corundum-type Ga2O3, at 1.5 GPa / revPBE / computed Eg^dir 2.388 eV; vs measured: Ga2O3 (corundum, R-3c) at ambient pressure: smallest direct gap = 5.32 eV